pristine W(110), ordered monolayer of the phosphonic acid C12H27O3P (R-PO(OH)2 → RPO3* + H2, R = dodecyl), molecules packed at 3.54 per nm², 1 to a cell | r2SCAN+rVV10 on rev-vdW-DF2 geometries (remark: not checked against measurements) | reaction energy per molecule (from the uncoated surface and the gas, negative if favourable): -4.43 eV | work function of the uncoated surface: 5.02 eV
pristine Cu(111), ordered monolayer of the phosphonic acid C12H11O3P (R-PO(OH)2 → RPO3H* + ½ H2, R = biphenyl-4-yl), molecules packed at 3.64 per nm², 1 to a cell | r2SCAN+rVV10 on rev-vdW-DF2 geometries (remark: not checked against measurements) | reaction energy per molecule (from the uncoated surface and the gas, negative if favourable): -2.27 eV | work function of the uncoated surface: 4.95 eV
pristine Ru(0001), ordered monolayer of the carboxylic acid C9H18O2 (R-COOH → RCOO* + ½ H2, R = octyl), molecules packed at 3.97 per nm², 1 to a cell | r2SCAN+rVV10 on rev-vdW-DF2 geometries (remark: not checked against measurements) | reaction energy per molecule (from the uncoated surface and the gas, negative if favourable): -2.07 eV | work function of the uncoated surface: 5.17 eV
pristine (100) face of TiN, ordered monolayer of the alkyne C14H26 (R-C≡CH → RCC* + ½ H2, R = dodecyl), molecules packed at 3.2 per nm², 2 to a cell | rev-vdW-DF2 (remark: not checked against measurements) | reaction energy per molecule (from the uncoated surface and the gas, negative if favourable): -1.30 eV | reaction energy per area (from the uncoated surface and the gas, negative if favourable): -4.2 eV/nm² | work function of the uncoated surface: 3.18 eV